Computed values

We ran PBEsol on Cs$_{2}$Ag$_{2}$TiTe$_{4}$ (space group P4$_{2}$/mcm, tetragonal) (remark: doubtful) and found that its hole effective mass m$_{h}$* harmonically averaged over directions is 0.386 mₑ.

When K$_{2}$Sn$_{2}$Se$_{5}$ (space group C2/c, monoclinic) (biaxially strained by +2% in the (010) plane, cell otherwise fixed) is calculated with PBEsol, the hole effective mass m$_{h}$* harmonically averaged over directions is 0.964 mₑ, the total energy per atom referenced to zero strain is 4.260 meV per atom and the average in-plane stress (σ$_{xx}$ + σ$_{yy}$)/2 (tensile > 0) is 1.137 GPa.

When IGZO (space group R3m, rhombohedral) (-3% strain along the [11$\bar{2}$0] axis, no transverse cell relaxation) is calculated with PBEsol (remark: doubtful), the hole effective mass m$_{h}$* harmonically averaged over directions is 1.033 mₑ.

We ran PBEsol on KPb2PCl2 (space group P-6m2) (remark: doubtful: the gap is so narrow that the bands may be inverted) and found that its hole effective mass m$_{h}$* harmonically averaged over directions is 0.590 mₑ.